DFT results

compound; symmetry; case; method; result; measured
TaMo3S8; No. 25; neutral O interstitial, simulation box of 24 atoms; PBE+D3(BJ); largest atomic shift in the host crystal 0.330 angstrom; -
wurtzite gallium arsenide(11-20); No. 186; 4.1 Å thick; DFT (r2SCAN); surface energy σ 0.53 J/m2; GaAs (zinc-blende, F-43m): surface energy 0.86 J/m² ((110) face)
alpha-Ti; P63/mmc; -; DFT-PBE; "density of states within about 0.2 eV of the Fermi energy 1.008 states/eV per atom; mean Fermi velocity ⟨vF⟩ 2.682 10⁵ m/s"; -
ordered Mg0.75Zn0.25S; No. 8; -; DFT (r2SCAN); calculated electronic band gap 3.49 eV; -